DFT results

formula & symmetry & method & result \\
\hline
SnSi2CGe2 & Imm2 & PET-OMAD-S (machine-learned potential) & polycrystalline shear modulus in the Voigt-Reuss-Hill approximation 51.43 GPa; E_Hill 129.6 GPa \\
ScInN2 & P4/mmm & PET-MAD-S 1.6 (machine-learned potential) & polycrystalline shear modulus in the Voigt-Reuss-Hill approximation 125.2 GPa; E_Hill 309.4 GPa; elastic constant C11 391.2 GPa; elastic constant C12 75.31 GPa; elastic constant C13 125.0 GPa; elastic constant C33 323.1 GPa \\
In2Ga3AlAs3P3 & P1 & GFN1-xTB (tight binding) & polycrystalline shear modulus in the Voigt-Reuss-Hill approximation 29.17 GPa; E_Hill 76.26 GPa; frequency of the highest optical mode at Γ in the computed cell 396.8 cm^-1; Hill-averaged Poisson ratio 0.307; empirically predicted hardness H_V 4.405 GPa; isotropic aggregate V_P 4.763 km s⁻¹ \\
CGe3 & P-6m2 & PET-OMat-S (machine-learned potential) & polycrystalline shear modulus in the Voigt-Reuss-Hill approximation 41.57 GPa; E_Hill 101.6 GPa; elastic constant C11 100.7 GPa; elastic constant C12 15.18 GPa; elastic constant C13 43.70 GPa; elastic constant C33 178.9 GPa \\
Pt-Cu-Sn compound PtCuSn2 & Pnnm & PET-OMat-S (machine-learned potential) & polycrystalline shear modulus in the Voigt-Reuss-Hill approximation 34.52 GPa; E_Hill 93.55 GPa \\
Ag2As2CdHgS6 & P1 & PET-OMat-S (machine-learned potential) & polycrystalline shear modulus in the Voigt-Reuss-Hill approximation 13.20 GPa; E_Hill 34.00 GPa; frequency of the highest optical mode at Γ in the computed cell 355.9 cm^-1; mixing enthalpy with respect to Cc AgHgAsS3 and Cc AgCdAsS3 0.598 meV per atom; Hill-averaged Poisson ratio 0.287; isotropic aggregate V_P 2.945 km s⁻¹ \\
As3Ga5P2 & Imm2 & PET-OMAD-S+D3(BJ) (machine-learned potential) & polycrystalline shear modulus in the Voigt-Reuss-Hill approximation 41.10 GPa; E_Hill 104.3 GPa; Hill-averaged Poisson ratio 0.269; empirically predicted hardness H_V 6.207 GPa; isotropic aggregate V_P 5.084 km s⁻¹; polycrystalline transverse sound velocity 2.858 km s⁻¹ \\
Ba-Sr-Bi compound BaSrBi & Imm2 & PET-MAD-S 1.6 (machine-learned potential) & polycrystalline shear modulus in the Voigt-Reuss-Hill approximation 17.56 GPa; E_Hill 42.50 GPa; Hill-averaged Poisson ratio 0.210; isotropic aggregate V_P 2.892 km s⁻¹; polycrystalline transverse sound velocity 1.752 km s⁻¹; elastic-constant Debye temperature T_D 165.9 K \\
Ta-W compound TaW3 & R-3m & PET-OMAD-S (machine-learned potential) & polycrystalline shear modulus in the Voigt-Reuss-Hill approximation 98.95 GPa; E_Hill 263.9 GPa; elastic constant C11 398.9 GPa; elastic constant C12 199.2 GPa; elastic constant C13 197.0 GPa; elastic constant C33 394.2 GPa \\
Ga4Sb3As & P-43m & PET-MAD-S 1.6 (machine-learned potential) & polycrystalline shear modulus in the Voigt-Reuss-Hill approximation 31.84 GPa; E_Hill 79.42 GPa; mixing enthalpy with respect to F-43m GaSb and F-43m GaAs 18.48 meV per atom; Hill-averaged Poisson ratio 0.247; empirically predicted hardness H_V 4.808 GPa; isotropic aggregate V_P 4.165 km s⁻¹ \\
Zr6CN5 & C2/m & SevenNet-0 (machine-learned potential) & polycrystalline shear modulus in the Voigt-Reuss-Hill approximation 109.2 GPa; E_Hill 284.8 GPa \\
platinum palladium silicide PtPdSi2 & Pmn21 & PET-OMat-S (machine-learned potential) & polycrystalline shear modulus in the Voigt-Reuss-Hill approximation 64.88 GPa; E_Hill 171.1 GPa \\